Computed values

Gd3Sn7 [Cmmm], (010) surface, ending in Gd over Sn and, on the other side, ending in 2 Sn over GdSn
functional: DFT-r2SCAN
mean surface energy: 0.73 J/m²
mean tensile surface stress averaged over directions: 0.1 N/m